Simulation summary

orthorhombic LiSCN (Pmn21) / r2SCAN, for one domain at 0 K / unsigned longitudinal piezoelectric modulus d in the c direction 1.2 pC/N
orthorhombic Ti2HoNaO6 (Pmn21) / PBEsol, for one domain at 0 K / unsigned longitudinal piezoelectric modulus d in the c direction 6.4 pC/N
rhombohedral TbK3Cl6 (R3) / r2SCAN, for one domain at 0 K / unsigned longitudinal piezoelectric modulus d in the c direction 14.4 pC/N
CsNaLi3Cl5 (Pmc21) / r2SCAN, for one domain at 0 K / unsigned longitudinal piezoelectric modulus d in the c direction 2.2 pC/N
orthorhombic MgBaS2 (Cmc21) / r2SCAN+rVV10, for one domain at 0 K / unsigned longitudinal piezoelectric modulus d in the c direction 17.5 pC/N
rhombohedral MgCs4Ge3Cl12 (R3m) / r2SCAN+rVV10, for one domain at 0 K / unsigned longitudinal piezoelectric modulus d in the c direction 26.2 pC/N
hexagonal Sr4OI3Br3 (P63mc) / r2SCAN, for one domain at 0 K / unsigned longitudinal piezoelectric modulus d in the c direction 1.0 pC/N
monoclinic CaI2O6 (P21) / r2SCAN, for one domain at 0 K / unsigned longitudinal piezoelectric modulus d in the c direction 0.0 pC/N
trigonal PbCsClF2 (P3m1) / PBEsol, for one domain at 0 K / unsigned longitudinal piezoelectric modulus d in the c direction 2.7 pC/N
rhombohedral GaMg2CaN3 (R3m) / r2SCAN, for one domain at 0 K / unsigned longitudinal piezoelectric modulus d in the c direction 2.4 pC/N
cubic ZrOS / r2SCAN, for one domain at 0 K / unsigned longitudinal piezoelectric modulus d in the c direction 0.0 pC/N
tetragonal Li3AsSe4 (I-42m) / r2SCAN, for one domain at 0 K / unsigned longitudinal piezoelectric modulus d in the c direction 0.0 pC/N
triclinic Ga2PbSiS6 (P1) / r2SCAN+rVV10, for one domain at 0 K / unsigned longitudinal piezoelectric modulus d in the c direction 12.7 pC/N
tetragonal ZnSrGeO4 (I-4) / PBEsol, for one domain at 0 K / unsigned longitudinal piezoelectric modulus d in the c direction 0.0 pC/N
wurtzite LiBr / r2SCAN, for one domain at 0 K / unsigned longitudinal piezoelectric modulus d in the c direction 16.2 pC/N
orthorhombic K2SiO3 (Cmcm) / a symmetry test for piezoelectricity / unsigned longitudinal piezoelectric modulus d in the c direction 0.0 pC/N / largest squared coupling factor of the longitudinal thickness mode 0.0 % / maximum longitudinal piezoelectric coefficient d33 0.0 pC/N / maximum longitudinal piezoelectric constant e33 0.00 C/m² / maximum effective transverse piezoelectric coefficient e31,f 0.00 C/m² / highest longitudinal piezoelectric g constant 0 mV m/N
trigonal CuLaS2 (P3m1) / PBEsol, for one domain at 0 K / unsigned longitudinal piezoelectric modulus d in the c direction 0.5 pC/N
Sm4O4S3 (Amm2) / r2SCAN, for one domain at 0 K / unsigned longitudinal piezoelectric modulus d in the c direction 0.0 pC/N
phase III KNO3 / r2SCAN, for one domain at 0 K / unsigned longitudinal piezoelectric modulus d in the c direction 25.9 pC/N
Na2S (R3m) / r2SCAN, for one domain at 0 K / unsigned longitudinal piezoelectric modulus d in the c direction 25.8 pC/N
orthorhombic Ce2Ba3O7 (Cmc21) / r2SCAN, for one domain at 0 K / unsigned longitudinal piezoelectric modulus d in the c direction 4.8 pC/N
NaBa3Cl7 (P63) / r2SCAN+rVV10, for one domain at 0 K / unsigned longitudinal piezoelectric modulus d in the c direction 8.2 pC/N
trigonal MgSrAsH (P3m1) / r2SCAN, for one domain at 0 K / unsigned longitudinal piezoelectric modulus d in the c direction 70.8 pC/N
monoclinic HfCeO4 (P21) / r2SCAN, for one domain at 0 K / unsigned longitudinal piezoelectric modulus d in the c direction 0.0 pC/N
triclinic TiZr11O24 (P1) / r2SCAN, for one domain at 0 K / unsigned longitudinal piezoelectric modulus d in the c direction 2.3 pC/N
hexagonal AgNd3SiSe7 (P63) / r2SCAN+rVV10, for one domain at 0 K / unsigned longitudinal piezoelectric modulus d in the c direction 10.4 pC/N
monoclinic SnTiO4 (P2/c) / a symmetry test for piezoelectricity / unsigned longitudinal piezoelectric modulus d in the c direction 0.0 pC/N / largest squared coupling factor of the longitudinal thickness mode 0.0 % / maximum longitudinal piezoelectric coefficient d33 0.0 pC/N / maximum longitudinal piezoelectric constant e33 0.00 C/m² / maximum effective transverse piezoelectric coefficient e31,f 0.00 C/m² / highest longitudinal piezoelectric g constant 0 mV m/N
orthorhombic SeO2 (Pmc21) / r2SCAN, for one domain at 0 K / unsigned longitudinal piezoelectric modulus d in the c direction 22.0 pC/N
tetragonal GaAgI4 (I-4) / r2SCAN+rVV10, for one domain at 0 K / unsigned longitudinal piezoelectric modulus d in the c direction 0.0 pC/N
hexagonal CuAc3GeO7 (P63) / r2SCAN, for one domain at 0 K / unsigned longitudinal piezoelectric modulus d in the c direction 1.5 pC/N
rhombohedral Nb2BaO6 (R3m) / r2SCAN, for one domain at 0 K / unsigned longitudinal piezoelectric modulus d in the c direction 24.5 pC/N
lithium niobate-type TiMgO3 / r2SCAN, for one domain at 0 K / unsigned longitudinal piezoelectric modulus d in the c direction 7.5 pC/N